Simulation summary

crystal; case; method; remark; ¹⁷O quadrupolar coupling constant C_Q [MHz]; asymmetry ηQ of the quadrupole coupling tensor
amorphous indium gallium zinc oxide with an atomic ratio of In:Ga:Zn = 1:2:1; "O atom (bonded to 1 In and 2 Ga; 3.01 Å from the defect) at an O vacancy holding one H (charge +1; as H on metal; the missing O was bonded to 1 In, 1 Ga and 1 Zn; nearest metals Zn at 2.0 Å, Ga at 2.0 Å, In at 2.9 Å, Ga at 3.1 Å and Ga at 3.2 Å)"; r²SCAN; "such values missed their lab check; a learned potential made the glass"; 6.00; 0.15